- ZnMnTeO6 (P312): r²SCAN ρ_calc 5.93 g/cm³, energy relative to the most stable decomposition products -9 meV per atom, E_coh per atom 4.18 eV per atom